{"formula": "monoclinic BaLaCuS3", "sg": "P21/m", "xc": "DFT-r2SCAN", "ε(0)": 13.5}
{"formula": "trigonal Li2ThP2", "sg": "P-3m1", "xc": "r2SCAN+rVV10", "ε(0)": 19.9}
{"formula": "zircon-type ScVO4", "sg": "I41/amd", "xc": "DFT-PBEsol", "ε(0)": 17.9}
{"formula": "monoclinic Ag2GaBSe4", "sg": "Pc", "xc": "r2SCAN+rVV10", "ε(0)": 10.3}
{"formula": "orthorhombic ZnAl2SiP4", "sg": "Pmc21", "xc": "r2SCAN+rVV10", "ε(0)": 10.3}
{"formula": "trigonal ZrTi2S6", "sg": "P-31m", "xc": "r2SCAN+rVV10", "ε(0)": 72.6}
{"formula": "rhombohedral LiNbWO6", "sg": "R3", "xc": "DFT-r2SCAN", "ε(0)": 35.7}
{"formula": "orthorhombic SrAl2Se4", "sg": "Cccm", "xc": "DFT-r2SCAN", "ε(0)": 8.8}
{"formula": "BaMg2Sb2", "sg": "P-3m1", "xc": "DFT-r2SCAN", "ε(0)": 14.5}
{"formula": "tetragonal PtSe", "sg": "P42/mmc", "xc": "DFT-r2SCAN", "ε(0)": 16.1}
{"formula": "rhombohedral MgSn(BO3)2", "sg": "R-3", "xc": "r2SCAN+rVV10", "ε(0)": 8.0}
{"formula": "AlTaO4", "sg": "P-421m", "xc": "DFT-r2SCAN", "ε(0)": 27.3}
{"formula": "trigonal LiScZnP2", "sg": "P3m1", "xc": "DFT-r2SCAN", "ε(0)": 25.5}
{"formula": "LiCdPS4", "sg": "I-4", "xc": "DFT-r2SCAN", "ε(0)": 7.8}
{"formula": "SrTeO3", "sg": "R3c", "xc": "DFT-r2SCAN", "ε(0)": 9.9}
{"formula": "rhombohedral Cs2Cd(SeO3)2", "sg": "R-3m", "xc": "DFT-HSE06", "ε(0)": 8.3}